Calculated properties

At the r2SCAN level, SnSSe (space group I41md) (+1.5% uniaxial strain along [110]) shows a unit cell dimension a of 7.596 Å, a lattice parameter c of 10.64 Å, a ρ of 4.970 g/cm3, an average nearest-neighbor distance ⟨dNN⟩ of 2.623 Å, a shortest bond length from S to its first coordination sphere of 2.589 Å and a maximum first-shell bond length around sulfur of 2.612 Å.
According to r2SCAN+D3(BJ), Hf3Se4Te2 (space group C2/m) has a unit cell dimension a of 14.72 Å, a length of lattice vector b of 3.831 Å, a lattice parameter c of 9.156 Å, a ρ of 7.439 g/cm3, an average nearest-neighbor distance ⟨dNN⟩ of 2.713 Å and a β angle of the conventional unit cell of 106.9 deg.
According to r2SCAN, BaSrAl2Ga2O8 (space group #147) has a unit cell dimension a of 5.324 Å, a lattice parameter c of 8.015 Å, a ρ of 4.612 g/cm3, an average nearest-neighbor distance ⟨dNN⟩ of 1.909 Å, a shortest bond length from O to its first coordination sphere of 1.741 Å and a maximum first-shell bond length around oxygen of 1.842 Å.
According to r2SCAN, tantalum ruthenium silicide (TaRu5Si4) (space group #123) (+1.5% biaxial strain in the (110) plane) has a unit cell dimension a of 2.912 Å, a lattice parameter c of 15.54 Å, a ρ of 10.07 g/cm3, an average nearest-neighbor distance ⟨dNN⟩ of 2.498 Å, a shortest bond length from Ru to its first coordination sphere of 2.435 Å and a maximum first-shell bond length around ruthenium of 2.921 Å.
According to rVV10, tin selenide (SnSe) (space group #11) has a unit cell dimension a of 4.404 Å, a length of lattice vector b of 4.316 Å, a lattice parameter c of 6.266 Å, a ρ of 5.752 g/cm3, an average nearest-neighbor distance ⟨dNN⟩ of 2.808 Å and a β angle of the conventional unit cell of 106.6 deg. In the lab, SnSe (orthorhombic, Pnma) shows a density of 6.18 g/cm³.
At the r2SCAN level, TaNiSi (space group F-43m) (at 15 GPa) shows a unit cell dimension a of 5.509 Å, a ρ of 10.63 g/cm3, an average nearest-neighbor distance ⟨dNN⟩ of 2.386 Å, a shortest bond length from Ta to its first coordination sphere of 2.386 Å, a maximum first-shell bond length around tantalum of 2.386 Å and a volume strain εV of -6.268 %.
At the PBEsol level, intermetallic Ta6NiPt3 (space group #38) shows a unit cell dimension a of 4.651 Å, a length of lattice vector b of 4.651 Å, a lattice parameter c of 15.01 Å, a ρ of 17.69 g/cm3, an average nearest-neighbor distance ⟨dNN⟩ of 2.708 Å and a shortest bond length from Pt to its first coordination sphere of 2.658 Å.
At the HSE06 level, cadmium zinc oxide (CdZn3O4) (space group #115) shows a unit cell dimension a of 3.305 Å, a lattice parameter c of 9.454 Å, a ρ of 5.991 g/cm3, an average nearest-neighbor distance ⟨dNN⟩ of 2.010 Å, a shortest bond length from Zn to its first coordination sphere of 1.986 Å and a maximum first-shell bond length around zinc of 1.988 Å.